DFT results

Calculations on a neutral cadmium vacancy (VCd) in monoclinic cadmium orthostannate (Cd₂SnO₄) in C2/m (28-site supercell) with GGA-PBEsol yield a cell spin magnetic moment of 2 μ_B and a maximum spin magnetic moment on a single atom of 0.487 μ_B.
With mTASK, we obtain for Mn substituting for Ta in Ta2O5 in Pmmn (12.5% Mn) a cell spin magnetic moment of 2 μ_B and a maximum spin magnetic moment on a single atom of 3.071 μ_B.
With r²SCAN, we obtain for a substitutional manganese impurity at the thallium site (MnTl) (9-fold site) in orthorhombic Cl₅FeTl₃ in Fmmm (1 out of 12) a cell spin magnetic moment of 20 μ_B and a maximum spin magnetic moment on a single atom of 4.426 μ_B.
With LDA, we obtain for Pd substituting for Ni (16-fold site) in UNi5 in F-43m (1 in 20) (remark: doubtful) a cell spin magnetic moment of 0.171 μ_B and a maximum spin magnetic moment on a single atom of 0.028 μ_B.
Calculations on a neutral nitrogen vacancy (VN) (next to 4 Al) in trigonal Al₂GaN₃ in P31m (36-site supercell) with r²SCAN+D4 yield a cell spin magnetic moment of 1 μ_B and a maximum spin magnetic moment on a single atom of 0.053 μ_B.
Calculations on a substitutional hafnium impurity at the manganese site (HfMn) in cubic manganese aluminum (MnAl) in Pm3̄m (1 out of 16) with r²SCAN (remark: doubtful) yield a cell spin magnetic moment of 49.93 μ_B.
With r²SCAN+rVV10, we obtain for a neutral native potassium interstitial (Kᵢ) in monoclinic potassium tetrafluoromanganate(III) (KMnF₄) in P2₁/c (24-site supercell) a cell spin magnetic moment of 17 μ_B and a maximum spin magnetic moment on a single atom of 3.892 μ_B.
Calculations on a neutral oxygen vacancy (Vac_O) (site 6 of 6) in monoclinic Gd₅O₁₂V₂ in C2 (38-site supercell) with TASK yield a cell spin magnetic moment of 74 μ_B and a maximum spin magnetic moment on a single atom of 6.750 μ_B.
Calculations on a neutral aluminum vacancy (VAl) (site 2 of 2) in triclinic Al₂Se₃TeZn in P1 (35-site supercell) with r²SCAN yield a cell spin magnetic moment of 1 μ_B and a maximum spin magnetic moment on a single atom of 0.298 μ_B.
Calculations on a substitutional copper impurity at the zinc site (CuZn) (site 3 of 4) in trigonal Cd₄S₇SeZn₄ in P3m1 (1 out of 12) with HSE (remark: doubtful) yield a cell spin magnetic moment of 0.000 μ_B and a maximum spin magnetic moment on a single atom of 0.000 μ_B.
With GGA-PBEsol, we obtain for a substitutional arsenic impurity at the selenium site (AsSe) (site 3 of 3) in trigonal Mg₄S₅Se₃Zn₄ in P3m1 (1 out of 9) (remark: doubtful: the moment doesn't fit the electron count, so bands are partly filled on this k-mesh) a cell spin magnetic moment of 0.556 μ_B and a maximum spin magnetic moment on a single atom of 0.210 μ_B.
Calculations on Br substituting for Se in Cs2Pt3Se4 in Fmmm (1 in 16) with TASK yield a cell spin magnetic moment of 0.998 μ_B and a maximum spin magnetic moment on a single atom of 0.234 μ_B.
With LAK, we obtain for a substitutional vanadium impurity at the scandium site (site 3 of 3) in B-type scandia (1 out of 12) a cell spin magnetic moment of 2 μ_B and a maximum spin magnetic moment on a single atom of 1.806 μ_B.
Calculations on a substitutional lithium impurity at the zinc site (LiZn) (site 4 of 6) in trigonal S₃Se₂TeZn₆ in P3m1 (1 out of 18) with HSE (remark: doubtful) yield a cell spin magnetic moment of 0.000 μ_B and a maximum spin magnetic moment on a single atom of 0.091 μ_B.
Calculations on a neutral Se vacancy (next to 4 Co) in Co5NiSe8 in I-4m2 (28-atom cell) with r²SCAN (remark: doubtful: the cells may be in different spin or electronic states, so their differences needn't come from the stated change) yield a cell spin magnetic moment of 3.909 μ_B.
Calculations on a neutral calcium-on-ruthenium antisite defect (CaRu) in monoclinic CaLa₂O₆Ru in P2₁/c (40-site supercell) with GGA-PBEsol yield a cell spin magnetic moment of 8 μ_B and a maximum spin magnetic moment on a single atom of 1.509 μ_B.